Compound & Symmetry & Case & Method & Remark & γ$_{surf}$ [J/m^2] \\
\hline
monoclinic CaAgGa$_4$ & C2/m, No. 12 & (001) facet, 15.5 Å thick film & r2SCAN+D3(BJ)-ATM & - & 1.16 \\
tetragonal ZrPt$_8$ & I4/mmm, No. 139 & (110) facet, 11.9 Å thick film & vdW-DF3-opt1 & doubtful: it includes the strain energy of another functional's geometry & 2.13 \\